Computed values

1. ordered TlCd0.5Zn0.5F3 (P4/mmm), under biaxial strain of +2.4% in the (001) plane: r2SCAN+SOC E(ε) − E(0) 7.172 meV atom⁻¹, average of the two in-plane principal stresses (tension taken as positive) 2.931 GPa
2. pyrite-type MgO2, ε_biax = -1.5% in the (001) plane, all other strains zero: MS-PBEl E(ε) − E(0) 5.142 meV atom⁻¹, average of the two in-plane principal stresses (tension taken as positive) -5.177 GPa
3. Li4CuNBrCl (Imm2), -1% biaxial strain in the (010) plane: PBEsol E(ε) − E(0) 1.214 meV atom⁻¹, average of the two in-plane principal stresses (tension taken as positive) -1.231 GPa
4. Al3B3As4Sb2 (P3m1), +1.5% biaxial strain in the (0001) plane: AM05 (remark: doubtful: the k-mesh, or the interpolation on it, may be too coarse) E(ε) − E(0) 2.869 meV atom⁻¹, average of the two in-plane principal stresses (tension taken as positive) 1.829 GPa
5. YVO4 (I41/amd), +0.5% uniaxial strain along [001]: PBEsol E(ε) − E(0) 0.233 meV atom⁻¹, uniaxial normal stress (compression negative) 1.303 GPa
6. Mo4S3SeTe4 (P3m1), +1.6% biaxial strain in the (0001) plane: r2SCAN+rVV10 E(ε) − E(0) 6.705 meV atom⁻¹, average of the two in-plane principal stresses (tension taken as positive) 2.972 GPa
7. W2ZnO4 (Fd-3m), -0.75% biaxial strain in the (111) plane: PET-MAD-S 1.6 (machine-learned potential) E(ε) − E(0) -0.056 meV atom⁻¹, average of the two in-plane principal stresses (tension taken as positive) 0.018 GPa
8. Ta2Co3Cu (R-3m), shear strain of +2.25% between the [0001] and [1-100] directions: CHGNet 0.3.0 (machine-learned potential) E(ε) − E(0) 0.837 meV atom⁻¹, τ 0.931 GPa